[PBE] CaFe2PAs (I4mm), (100) surface, 5.8 Å film (remark: doubtful): average nearest-neighbor distance = 2.356 Å, distance between the top and bottom atomic planes of the slab = 4.167 Å, minimum interatomic distance = 2.109 Å
[PBE] NbAl5 (P6322), (10-10) surface, 4.3 Å film: average nearest-neighbor distance = 2.707 Å, distance between the top and bottom atomic planes of the slab = 2.892 Å, minimum interatomic distance = 2.679 Å
[PBE+D3(BJ)] Janus SnSSe (P3m1, trigonal), ultrathin sheet, 2 layers: average nearest-neighbor distance = 2.639 Å, separation of the outermost nuclei along the surface normal = 8.993 Å, average spacing between adjacent layers = 5.917 Å
[PBE] PbSn₄SeTe₄ (I4mm, tetragonal), (110) surface, 9.6 Å film: average nearest-neighbor distance = 2.981 Å, distance between the top and bottom atomic planes of the slab = 6.498 Å, minimum interatomic distance = 2.747 Å
[PBE+D3(BJ)] InS (P63/mmc), sheet, 2 layers: average nearest-neighbor distance = 2.537 Å, separation of the outermost nuclei along the surface normal = 13.30 Å, average spacing between adjacent layers = 8.114 Å
[PBEsol] α-calcium digermanide, (101̄0) surface, 6.9 Å film: average nearest-neighbor distance = 2.699 Å, distance between the top and bottom atomic planes of the slab = 8.312 Å, minimum interatomic distance = 2.466 Å
[PBEsol] FeB-type YNi, (010) surface, 6.1 Å film: average nearest-neighbor distance = 2.579 Å, distance between the top and bottom atomic planes of the slab = 3.959 Å, minimum interatomic distance = 2.398 Å
[rVV10] MgSiTe₃ (R3m, rhombohedral), ultrathin sheet, 2 layers: average nearest-neighbor distance = 2.823 Å, separation of the outermost nuclei along the surface normal = 17.41 Å, average spacing between adjacent layers = 10.34 Å
[PBEsol] CdMnZnTe₃ (Imm2, orthorhombic), (010) surface, 4.4 Å film: average nearest-neighbor distance = 2.619 Å, distance between the top and bottom atomic planes of the slab = 3.400 Å, minimum interatomic distance = 2.548 Å
[PBEsol] diindium pentatelluride (I4/m, tetragonal), (100) surface, 8.0 Å film: average nearest-neighbor distance = 2.771 Å, distance between the top and bottom atomic planes of the slab = 7.224 Å, minimum interatomic distance = 2.743 Å
[PBEsol] MgIn₂Sb (Cm, monoclinic), (010) surface, 4.1 Å film: average nearest-neighbor distance = 2.898 Å, distance between the top and bottom atomic planes of the slab = 3.111 Å, minimum interatomic distance = 2.846 Å
[PBE] BaSrO2 (P4/mmm), (110) surface, 10.9 Å film: average nearest-neighbor distance = 2.562 Å, distance between the top and bottom atomic planes of the slab = 8.342 Å, minimum interatomic distance = 2.439 Å
[PBEsol] Cu, (001) film, about 14 Å thick, with Pd for the outermost Cu: average nearest-neighbor distance = 2.516 Å, separation of the outermost nuclei along the surface normal = 12.82 Å, distance from a substituent to the closest unsubstituted atom of the slab = 2.624 Å
[PBEsol] zinc-blende boron phosphide, (110) surface, 4.8 Å film: average nearest-neighbor distance = 1.923 Å, distance between the top and bottom atomic planes of the slab = 3.534 Å, minimum interatomic distance = 1.915 Å
[PBE+D3(BJ)] Bi₂Te₂Se (R3̄m, rhombohedral), ultrathin sheet, 2 layers: average nearest-neighbor distance = 3.050 Å, separation of the outermost nuclei along the surface normal = 17.20 Å, average spacing between adjacent layers = 9.957 Å
[PBEsol] CdZnSeTe (P3m1), (11-20) surface, 8.6 Å film: average nearest-neighbor distance = 2.499 Å, distance between the top and bottom atomic planes of the slab = 6.833 Å, minimum interatomic distance = 2.368 Å
[PBE] Al₂AsSb (R3m, rhombohedral), (112̄0) surface, 8.5 Å film: average nearest-neighbor distance = 2.521 Å, distance between the top and bottom atomic planes of the slab = 7.297 Å, minimum interatomic distance = 2.456 Å
[PBEsol] TiPtSi2 (Pmn21), (010) surface, 16.4 Å film: average nearest-neighbor distance = 2.499 Å, distance between the top and bottom atomic planes of the slab = 14.83 Å, minimum interatomic distance = 2.417 Å
[PBE] RhPtAl2 (P4/mmm), (110) surface, 4.4 Å film: average nearest-neighbor distance = 2.559 Å, distance between the top and bottom atomic planes of the slab = 2.162 Å, minimum interatomic distance = 2.539 Å
[PBEsol] MgCd₃S₂Te₂ (R3m, rhombohedral), (112̄0) surface, 10.8 Å film: average nearest-neighbor distance = 2.574 Å, distance between the top and bottom atomic planes of the slab = 9.702 Å, minimum interatomic distance = 2.373 Å
[PBE] InGaAlP₃ (P3m1, trigonal), (112̄0) surface, 4.0 Å film: average nearest-neighbor distance = 2.348 Å, distance between the top and bottom atomic planes of the slab = 2.712 Å, minimum interatomic distance = 2.306 Å
[PBEsol] hexagonal antiperovskite NaBa₃N, (112̄0) surface, 12.5 Å film: average nearest-neighbor distance = 2.982 Å, distance between the top and bottom atomic planes of the slab = 11.96 Å, minimum interatomic distance = 2.644 Å
[r2SCAN] InAlAsP (P3m1, trigonal), (112̄0) surface, 6.2 Å film: average nearest-neighbor distance = 2.407 Å, distance between the top and bottom atomic planes of the slab = 4.526 Å, minimum interatomic distance = 2.302 Å
[PBEsol] SnCd₂Se₂Te (P3̄m1, trigonal), (112̄0) surface, 8.3 Å film: average nearest-neighbor distance = 2.705 Å, distance between the top and bottom atomic planes of the slab = 7.117 Å, minimum interatomic distance = 2.658 Å